First-principles data

Calculations on hexagonal BN (+1% biaxial strain parallel to (0001)) with TPSS yield an average electron effective mass of 0.52 m_e. With PBEsol, we obtain for Ga2PAs in P3m1 ((0001)-plane biaxial strain: +3%, cell clamped out of plane) a nearest-neighbor distance averaged over all atoms of 2.421 angstrom, a minimum first-shell distance around As of 2.471 angstrom and a first-shell As bond distance (max.) of 2.480 angstrom. With PBE, we obtain for YOBiS2 in P4/nmm (remark: doubtful: the k-points may have missed a band edge, or a crossing of bands) a theoretical direct gap E_g,dir of 0.832 eV. With rigid-ion Morse (force field), we obtain for Mg5Zn2O7 in R-3m a G_VRH of 104.0 GPa, an aggregate Young's modulus Y (VRH) of 260.3 GPa, a c11 of 315.8 GPa, a c12 of 106.1 GPa, a c13 of 100.8 GPa and a c33 of 321.2 GPa. Calculations on BaBiO2Cl in Cmcm (+2% biaxial strain parallel to (001)) with r2SCAN+D4 yield an average volume per atom of 22.5 Å³/atom. Calculations on TiTaSi2 in Pm (at 5 GPa) with PET-MAD-S 1.6 (machine-learned potential) yield an average volume per atom of 14.8 Å³/atom. Calculations on TiTaGeSi3 in C2 with PBE yield an average DOS within approximately ±0.2 eV of the Fermi level of 0.271 states/eV per atom. Calculations on Ba2ZrSnO6 in P4/mmm (+0.5% biaxial strain parallel to (001)) with PBEsol yield an out-of-plane strain ε_⊥ for the (001) orientation of -0.278 %.